BrIK₂ (P4/mmm, no. 123) | RPBE | effective mass of electrons 0.34 mₑ
MoNbS₄, two-dimensional crystal | PBE | density of states within about 0.2 eV of the Fermi energy 0.476 states/eV per atom
C₂Si (P3̄m1, no. 164), +1% (0001) biaxial strain, out-of-plane dimension fixed | optB86b-vdW | E_strained − E_unstrained 3.246 meV per atom | average in-plane stress (σ_xx + σ_yy)/2 (tensile > 0) 5.522 GPa
CuAu-ordered GaAlN2 (P-4m2) | PBE | computed bandgap energy 2.66 eV
CuNi₃ (Pm3̄m, no. 221), pressurized to 4 GPa | r2SCAN (remark: doubtful) | density of states within about 0.2 eV of the Fermi energy 0.875 states/eV per atom | degree of spin polarisation around E_F -64.08 %
S₃SnSr (Pnma, no. 62) | r2SCAN (remark: doubtful: it includes the strain energy of another functional's geometry) | enthalpy of formation -1.22 eV atom⁻¹
Ga₂In₃NSb₄ (R3m, no. 160) | PBE+D4 | computed bandgap energy 0.00 eV
CN₂NbW₂ (P3m1, no. 156) | PBEsol | enthalpy of formation -0.59 eV atom⁻¹